First-principles data

## B2 PrMg(110)/4H SiC(112̄0)
r2SCAN+rVV10 results
remark: this method failed a lab check: work of separation
work of separation (WoS): 2.76 J m⁻²

## In₀.₇₅Al₀.₁₈₇₅Ga₀.₀₆₂₅As₀.₉₃₇₅Sb₀.₀₆₂₅/Al₀.₅Ga₀.₅Sb interface, coherently strained to (001)-oriented GaSb
HSE06 + spin-orbit coupling results
conduction band discontinuity ΔE_c (positive if higher in Al₀.₅Ga₀.₅Sb): 1.10 eV
valence band discontinuity ΔE_v (positive if higher in In₀.₇₅Al₀.₁₈₇₅Ga₀.₀₆₂₅As₀.₉₃₇₅Sb₀.₀₆₂₅): -0.362 eV
theoretical energy gap of In₀.₇₅Al₀.₁₈₇₅Ga₀.₀₆₂₅As₀.₉₃₇₅Sb₀.₀₆₂₅: 0.441 eV
theoretical energy gap of Al₀.₅Ga₀.₅Sb: 1.18 eV

## P42/mnm RuO2(110) on Fm-3m NdSb(100)
r2SCAN+rVV10 results
work of separation (WoS): 2.18 J m⁻²
smallest cross-interface atomic separation: 2.27 Å
contact potential difference Φ(RuO₂) − Φ(NdSb): 1.54 eV

## tungsten in silver at 400 K
r²SCAN results
ΔG_seg (bulk → GB): -0.036 eV
GB segregation energy at the energetically preferred site: -0.082 eV
excess volume per solute atom: -0.340 Å3